Q: What does PBEsol+SOC give for YTaN2 in P6_3/mmc?
A: The mean density of states in a window of roughly ±0.4 eV centred on E_F is 0.054 states/eV per atom.

Q: What does DFT-HSE06 give for Cd substituting for Ga in IrPdCuGa in F-43m (1 in 8)?
A: The mean density of states in a window of roughly ±0.4 eV centred on E_F is 0.308 states/eV per atom.

Q: What does DFT-PBEsol give for K2NbRuO6 in Fm-3m?
A: The mean density of states in a window of roughly ±0.4 eV centred on E_F is 0.484 states/eV per atom.

Task: estimate the DFT (LDA) result for Fe_Co in ScCoAl5 in P4/mmm (1 in every 4 substituted).
Answer: mean density of states in a window of roughly ±0.4 eV centred on E_F 0.359 states/eV per atom

Task: estimate the DFT-HSE06 result for a neutral Bi-on-Fe antisite in FeBiO4 in Cmmm (24-atom cell).
Answer: mean density of states in a window of roughly ±0.4 eV centred on E_F 0.088 states/eV per atom, degree of spin polarisation around E_F -31.64 %, total spin magnetic moment of the cell 14.14 Bohr magnetons and maximum site-projected spin moment 4.168 Bohr magnetons

Task: estimate the DFT-PBEsol result for Zn_Fe in YFeC in P4_2/mmc (1 in every 8 substituted).
Answer: mean density of states in a window of roughly ±0.4 eV centred on E_F 0.717 states/eV per atom, degree of spin polarisation around E_F -33.09 %, total spin magnetic moment of the cell 6.494 Bohr magnetons and maximum site-projected spin moment 1.183 Bohr magnetons

Task: estimate the AM05 result for Ti10ON in P-1.
Answer: mean density of states in a window of roughly ±0.4 eV centred on E_F 0.913 states/eV per atom

Task: estimate the rev-vdW-DF2 result for neutral Vac_Ge (site 4 of 4) in Ba3Ir4Ge16 in Fmmm (46 atoms per supercell).
Answer: mean density of states in a window of roughly ±0.4 eV centred on E_F 0.425 states/eV per atom

Q: What does DFT-r2SCAN give for Zr3NbCu2 in P4/mmm (remark: doubtful: the k-mesh, or the interpolation on it, may be too coarse)?
A: The mean density of states in a window of roughly ±0.4 eV centred on E_F is 1.129 states/eV per atom.

Q: What does r2SCAN+D3(BJ)+SOC give for a neutral vanadium antisite on the Ti site in TiV2Sn in P4_2/mmc (32 atoms per supercell)?
A: The mean density of states in a window of roughly ±0.4 eV centred on E_F is 1.256 states/eV per atom.

Task: estimate the SG4 result for Ge_Al (site 1 of 3) in Ca2MgAg3Al4 in C222 (1 in every 12 substituted).
Answer: mean density of states in a window of roughly ±0.4 eV centred on E_F 0.465 states/eV per atom

Q: What does DFT-PBEsol give for In4Ga3AlSe8 in P-42m?
A: The mean density of states in a window of roughly ±0.4 eV centred on E_F is 0.123 states/eV per atom.